Task: estimate the r2SCAN meta-GGA result for LiO6RuTe (space group P42nm).
Answer: electron effective mass m_n* (density of states) 1.7 m0, CB effective density of states at 300 K 5.5e+19 cm⁻³, energy separation to the next conduction band of the same spin 0.21 eV, valence-band hole effective mass 5.1 m0, hole DOS mass m_dh 9.2 m0 and valence band effective density of states N_v at 300 K 7e+20 cm⁻³

Task: estimate the HSE06 hybrid DFT result for N7P3Pu2 (space group P21212).
Answer: calculated band gap 2.70 eV

Q: What does r2SCAN meta-GGA give for B4CuHo2O10 (space group P21/c)?
A: The elastic stiffness constant C46 is -0.4 GPa.

Q: What does r2SCAN meta-GGA give for Pt9Sc2Ta (space group P4/mmm)?
A: The ⟨ε_2^inter⟩ (800–2500 nm) is 23.

Q: What does r2SCAN meta-GGA give for ScNi3Si2 (space group P6/mmm)?
A: The bulk modulus is 177 GPa.

Task: estimate the r²SCAN+rVV10 result for C28H32B2N8O2S4U (space group P-1).
Answer: calculated min. direct gap (incl. SOC) 1.39 eV

Task: estimate the r²SCAN shifted to the HSE06 gap result for Fr3YF7 (space group Cm).
Answer: n(0) 1.54, ε_∞ 2.37, refractive index n (λ = 589 nm) 1.57, long-wavelength birefringence 0.087, Δn(589 nm) 0.111 and reciprocal dispersive power 18

Task: estimate the r2SCAN meta-GGA result for F4H2Mg (space group Fddd).
Answer: a-axis electron effective mass 0.50 m0, effective electron mass in the b direction 0.52 m0 and m_e*[001] 0.57 m0

Task: estimate the r²SCAN+rVV10 result for P2Rb4S6 (space group P21/c).
Answer: calculated band gap 3.32 eV

Q: What does r2SCAN meta-GGA give for Mg4Cu2Zn3 (space group C2/m)?
A: The R at λ = 450 nm is 75 %, the R at λ = 550 nm is 72 %, the R at λ = 633 nm is 73 % and the R at λ = 650 nm is 73 %.

Task: estimate the r²SCAN+U result for double perovskite Ca2MnO6W.
Answer: mean atoms-in-molecules (AIM) charge on Ca 1.61 e, mean atoms-in-molecules (AIM) charge on Mn 1.57 e, mean atoms-in-molecules (AIM) charge on W 3.17 e and mean atoms-in-molecules (AIM) charge on O -1.33 e

Q: What does r²SCAN+U give for TlUCl5 (space group C2/c)?
A: The absolute value of the spin moment μ_S at the U site (SOC included) is 1.73 μB.

Task: estimate the r2SCAN meta-GGA result for Cu3Hf2Pt (space group P4mm).
Answer: Re ε_r at 633 nm wavelength 10 and Im(ε) at 633 nm 17

Q: What does r2SCAN meta-GGA give for CaCl6HgLi2 (space group R3)?
A: The effective mass of holes in the a–b plane is 4.9 m0 and the hole mass parallel to the c-axis is 4.4 m0.

Task: estimate the r²SCAN+rVV10 result for Cu2Sb2Se5 (space group C2/m).
Answer: Cu 3d electron count per atom (filled states) 9.6, occupied Cu 3d band center relative to the Fermi level -2.54 eV, Sb 5s electron count per atom (filled states) 1.8, occupied Sb 5s band center relative to the Fermi level -8.79 eV, Sb 5p electron count per atom (filled states) 2.6 and Se 4p electron count per atom (filled states) 4.5

Task: estimate the r²SCAN+U+rVV10 shifted to the HSE06 gap result for Ca5Cl12Mn (space group C2/m).
Answer: n(589 nm, E ⊥ ab) 1.68, refractive index n_a at 589 nm 1.73 and index of refraction for b-polarized light (589 nm) 1.73